Calculations on SrIrSi [P4/nmm] with MACE-MPA-0 (machine-learned potential) (remark: doubtful: it relaxed to a cell whose proportions differ from the given one's by over 8%; without LO-TO splitting) yield a top zone-centre optical mode of 314 1/cm.